compound, space group, system, functional, calculated band gap [eV]
Ga3AsTe3, R3m, at 1.5 GPa, HSE06, 0.00